Simulation summary

[DFT (r2SCAN)] Rh2Ga5 (space group P-1, triclinic), neutral antisite rhodium on the gallium sublattice (Rh(Ga)) (12-fold site), supercell of 28 atoms, under gallium-rich conditions: formation energy = 2.06 eV
[DFT (r2SCAN)] YRh6Si4 (space group P-6m2, hexagonal), neutral rhodium vacancy (V(Rh)) (4-fold site), supercell size: 33 atoms, reference: pure elements: formation energy = 2.08 eV
[PET-OMat-S (machine-learned potential)] In5AlP6 (space group C2, monoclinic), neutral native phosphorus interstitial (P(i)), supercell size: 36 atoms, reference: pure elements: formation energy = 2.69 eV
[rVV10] Hf3TaSe8 (space group P-3m1, trigonal), neutral hafnium vacancy (V(Hf)) (site 2 of 2), supercell size: 36 atoms, reference: pure elements: formation energy = 6.61 eV
[DFT (PBEsol)] La2Au4InGa3 (space group P-4m2, tetragonal), neutral native lanthanum interstitial (La(i)), supercell size: 30 atoms, reference: pure elements: formation energy = 1.95 eV
[hybrid DFT (HSE06)] InGa2Al4N7 (space group R3m, rhombohedral), neutral aluminum vacancy (V(Al)) (site 3 of 4), supercell size: 42 atoms, reference: pure elements (remark: doubtful: it includes the strain energy of another functional's geometry): formation energy = 9.33 eV
[DFT (r2SCAN)] Pd7ZnAs2Te2 (space group I4/mmm, tetragonal), neutral antisite tellurium on the arsenic sublattice (Te(As)), supercell size: 24 atoms, reference: pure elements: formation energy = 0.08 eV
[MACE-MPA-0 (machine-learned potential)] Pt5Cu (space group P4/mmm), neutral O interstitial, 24-atom cell, Pt-rich: formation energy = 1.34 eV
[DFT (r2SCAN)] In3GaN4 (space group R-3m, rhombohedral), neutral antisite gallium on the indium sublattice (Ga(In)) (site 2 of 2), supercell size: 32 atoms, reference: pure elements: formation energy = -0.13 eV
[DFT (r2SCAN)] In2Al2PAs3 (space group P3m1, trigonal), neutral antisite phosphorus on the indium sublattice (P(In)) (site 2 of 2), supercell size: 32 atoms, reference: pure elements: formation energy = 2.23 eV
[hybrid DFT (HSE06)] SnGe3Si (space group P1), neutral Sn-on-Ge antisite (next to 1 Si and 3 Sn), 30-atom cell, from the pure elements (remark: doubtful: it includes the strain energy of another functional's geometry): formation energy = 0.61 eV
[hybrid DFT (HSE06)] CaMg6Cu6 (space group P6/mmm), neutral Mg vacancy (12-fold site), 39-atom cell, from the pure elements (remark: doubtful: it includes the strain energy of another functional's geometry): formation energy = -0.13 eV
[hybrid DFT (HSE06)] MgZn2Te3 (space group I-4m2, tetragonal), neutral tellurium vacancy (V(Te)) (next to 4 Zn), supercell size: 30 atoms, reference: pure elements (remark: doubtful: it includes the strain energy of another functional's geometry): formation energy = 3.34 eV
[DFT (PBEsol)] CdZnSe2 (space group C2, monoclinic), neutral zinc vacancy (V(Zn)) (site 1 of 3), supercell size: 36 atoms, reference: pure elements (remark: doubtful): formation energy = 3.19 eV
[hybrid DFT (HSE06)] In2BPAs2 (space group Imm2, orthorhombic), neutral boron vacancy (V(B)), supercell size: 30 atoms, reference: pure elements (remark: doubtful: it includes the strain energy of another functional's geometry): formation energy = -0.18 eV
[DFT (r2SCAN)] NbMoSe4 (space group R3m), neutral Nb interstitial, 24-atom cell, from the pure elements (remark: doubtful: it includes the strain energy of another functional's geometry): formation energy = 0.53 eV
[DFT (PBEsol)] MgLa2Cu2 (space group P4/mbm, tetragonal), neutral copper vacancy (V(Cu)), supercell size: 30 atoms, reference: pure elements: formation energy = 0.60 eV
[DFT (r2SCAN)] Li2CO3 (space group P6_3/mcm, hexagonal), neutral carbon vacancy (V(C)), supercell size: 36 atoms, reference: pure elements: formation energy = 6.59 eV
[optB86b-vdW] LiCO2 (space group P2_1/c, monoclinic), neutral carbon vacancy (V(C)), supercell size: 32 atoms, reference: pure elements (remark: doubtful: it includes the strain energy of another functional's geometry): formation energy = 3.45 eV
[DFT (PBEsol)] In4Ga3As6Sb (space group R3m, rhombohedral), neutral indium vacancy (V(In)) (site 4 of 4), supercell size: 42 atoms, reference: pure elements (remark: doubtful): formation energy = 2.87 eV
[AM05] Re3SnS4Te4 (space group R3m, rhombohedral), neutral sulfur vacancy (V(S)) (next to 2 Re), supercell size: 24 atoms, reference: pure elements (remark: doubtful: it includes the strain energy of another functional's geometry): formation energy = 2.90 eV
[hybrid DFT (HSE06)] Zr3Nb3C2N4 (space group P4mm), neutral Zr vacancy (site 3 of 3), 48-atom cell, from the pure elements (remark: doubtful: it includes the strain energy of another functional's geometry): formation energy = 3.71 eV
[DFT (r2SCAN)] KSb2Se4 (space group P-1, triclinic), neutral antimony vacancy (V(Sb)) (3-fold site), supercell size: 28 atoms, reference: pure elements (remark: doubtful: it includes the strain energy of another functional's geometry): formation energy = 1.88 eV
[hybrid DFT (HSE06)] Ba2Mg4Sn3Sb (space group P-4m2), neutral Sb vacancy, 40-atom cell, from the pure elements (remark: doubtful: it includes the strain energy of another functional's geometry): formation energy = 1.52 eV